Compound, Space group, Case, Functional, Remark, Result
hexagonal Ir3LaB2, P6/mmm, "neutral La vacancy, supercell size: 36 atoms", DFT-PBEsol, -, density of states within about 0.4 eV of the Fermi level 0.371 states/eV per atom
Sn2CSi, P-4m2, "Ga substituting for Sn, 1 in 16", LAK, -, density of states within about 0.4 eV of the Fermi level 0.183 states/eV per atom
WMoIrCo2Cu3, Pm, -, MS2, -, density of states within about 0.4 eV of the Fermi level 0.843 states/eV per atom
Pb4C3Ge, P-4m2, "neutral Pb vacancy (next to 4 C), 32-atom cell", rev-vdW-DF2, doubtful, density of states within about 0.4 eV of the Fermi level 0.268 states/eV per atom
hexagonal MoWN2, P63/mmc, "O replacing N, 6.25% O doping", DFT-PBEsol, -, density of states within about 0.4 eV of the Fermi level 0.407 states/eV per atom
Ag2In5, C2/m, "neutral C interstitial, 28-atom cell", DFT-PBEsol, -, density of states within about 0.4 eV of the Fermi level 0.390 states/eV per atom
orthorhombic RuTaZr2O8, Imm2, -, DFT-PBE, doubtful, density of states within about 0.4 eV of the Fermi level 0.292 states/eV per atom; spin polarisation near the Fermi level -74.42 %
Pt2Ni2GeSi3, Pm, "neutral Pt vacancy (site 2 of 2), 32-atom cell", DFT-r2SCAN, -, density of states within about 0.4 eV of the Fermi level 0.262 states/eV per atom
rhombohedral Ir6CrMnSi8, R3, -, DFT-PBEsol, -, density of states within about 0.4 eV of the Fermi level 0.515 states/eV per atom; spin polarisation near the Fermi level -6.97 %; largest spin moment on one atom 1.567 μB; energy of mixing from CrIr3Si4 and MnIr3Si4 in the R3 structure 2.006 meV/atom
trigonal NbTa2C3, P-3m1, -, PW91, -, density of states within about 0.4 eV of the Fermi level 0.326 states/eV per atom
TaSe2, -, two-dimensional crystal, PW91, doubtful, density of states within about 0.4 eV of the Fermi level 0.478 states/eV per atom
monoclinic NbTa5N6, Cm, "neutral Ta vacancy (site 1 of 4), supercell size: 24 atoms", DFT (LDA), -, density of states within about 0.4 eV of the Fermi level 0.267 states/eV per atom
cubic FeMn, Pm-3m, -, DFT-r2SCAN, "doubtful: the average over energy may be far from the value at the Fermi level itself, and can even change the other way", density of states within about 0.4 eV of the Fermi level 1.001 states/eV per atom
tetragonal ScBSe3, I-4m2, biaxially strained by -1.5% in the ordered crystal's own (001) plane, rVV10, -, density of states within about 0.4 eV of the Fermi level 0.238 states/eV per atom
Cu, -, -, MS2, -, density of states within about 0.4 eV of the Fermi level 0.316 states/eV per atom
cubic SrBa3, Fm-3m, -, DFT-PBE, -, density of states within about 0.4 eV of the Fermi level 1.121 states/eV per atom
cubic RuNi3Si8, Pm-3m, -, RPBE, -, density of states within about 0.4 eV of the Fermi level 0.213 states/eV per atom
HfNbSiGeO8, I-4m2, -, DFT (LDA), -, density of states within about 0.4 eV of the Fermi level 0.306 states/eV per atom
cubic YMg4Ca, F-43m, -, DFT-r2SCAN, -, density of states within about 0.4 eV of the Fermi level 0.710 states/eV per atom
hexagonal PbFe3Hf3Ge2, P-62m, -, MS2, -, density of states within about 0.4 eV of the Fermi level 0.563 states/eV per atom
monoclinic GeCSi6, Pm, -, rSCAN, -, density of states within about 0.4 eV of the Fermi level 0.069 states/eV per atom
trigonal SnGeSi, P3m1, "neutral Ge vacancy (next to 1 Ge and 3 Sn), supercell size: 24 atoms", DFT-PBE, -, density of states within about 0.4 eV of the Fermi level 0.247 states/eV per atom
cubic IrO2, Pa-3, "Ga replacing Ir, 1/8 substitution", DFT-PBEsol, -, density of states within about 0.4 eV of the Fermi level 0.571 states/eV per atom
TiMo2ReS8, Pmm2, -, DFT-PBE, -, density of states within about 0.4 eV of the Fermi level 0.445 states/eV per atom
rock-salt InN, Fm-3m, "O substituting for N, 12.5% O", DFT-PBE, -, density of states within about 0.4 eV of the Fermi level 0.085 states/eV per atom
monoclinic NiPdTe2Se2, P2/m, "Pb replacing Pd, 1/4 substitution", DFT-PBEsol, doubtful, density of states within about 0.4 eV of the Fermi level 0.553 states/eV per atom
hexagonal HfSSe, P-6m2, "neutral S vacancy, supercell size: 24 atoms", PBE+D3(BJ), -, density of states within about 0.4 eV of the Fermi level 0.192 states/eV per atom
monoclinic Al3Pd2, C2/m, "Au replacing Pd, -1.5% biaxial strain in the (11-20) plane, 1/12 doping", revPBE, -, density of states within about 0.4 eV of the Fermi level 0.239 states/eV per atom
monoclinic Sn4S5Te3, Cm, "neutral Te antisite on the Sn site (site 1 of 3), supercell size: 24 atoms", DFT-PBE, -, density of states within about 0.4 eV of the Fermi level 0.198 states/eV per atom
tetragonal CuAu3, P4/mmm, "Zn replacing Au (site 1 of 2), +1.5% biaxial strain in the (001) plane, 1/24 doping", WC, -, density of states within about 0.4 eV of the Fermi level 0.299 states/eV per atom
orthorhombic SnSi3, Pmma, -, SCAN, -, density of states within about 0.4 eV of the Fermi level 0.107 states/eV per atom
rhombohedral AlInCo4Fe2, R-3m, "Cr replacing Fe, 25% Cr doping", DFT-r2SCAN, "doubtful: the average over energy may be far from the value at the Fermi level itself, and can even change the other way", density of states within about 0.4 eV of the Fermi level 0.488 states/eV per atom; spin polarisation near the Fermi level 5.82 %